Formula; Space group; Case; Functional; Remark; Result
CsBiS2; R3m; -; PBEsol; -; mean electron effective mass 0.22 m_e
CdZn3S2Te2; Pm; -; PBEsol; -; "transverse speed of sound in a polycrystal 2.123 km/s; elastic Debye temperature 242.7 K"
HfTaV4; F-43m; -; r2SCAN+D3(BJ)-ATM; -; volume 15.3 Å³/atom
Ti3Zn2Ga; P4/mmm; (001) in-plane biaxial strain of +0.75%; AM05; -; volume 15.0 Å³/atom
LaYPS; R3m; -; SCAN; doubtful: it includes the strain energy of another functional's geometry; formation energy -2.18 eV/atom
Bi3SbTe4S2; Pm; -; MACE-MPA-0+D3(BJ) (machine-learned potential); -; bulk modulus 34 GPa
Mg2Pb3S3Se2; R-3m; -; r2SCAN; -; mean electron effective mass 0.31 m_e
FrPdH; Cmcm; -; r2SCAN; -; "lattice constant a 6.252 Å; lattice constant b 9.610 Å; lattice constant c 5.520 Å; density 6.619 g/cm³; mean distance to the nearest neighbour 2.216 Å"
Ti2FeIr2PdAl2; P-4m2; -; HSEsol; -; net magnetic moment 0.11 μB/atom
Mg4SSe3; Cm; -; MACE-MPA-0 (machine-learned potential); -; lowest optical phonon at the zone centre (negative if imaginary) 61.20 cm⁻¹
Pb2MgSSe2; Imm2; -; PBEsol; -; formation energy -0.76 eV/atom
Ra4As3PH4; R3m; -; DSH; -; calculated band gap 2.01 eV